DFT results

Formula & Space group & Theory & Mean Bader charge (H) [e] & Mean Bader charge (As) [e] & Mean Bader charge (Te) [e] & Mean Bader charge (O) [e] \\
\hline
HAsTeO$_{5}$ & P2$_{1}$/c, no. 14 & r2SCAN+rVV10 & 0.65 & 2.85 & 2.53 & -1.21 \\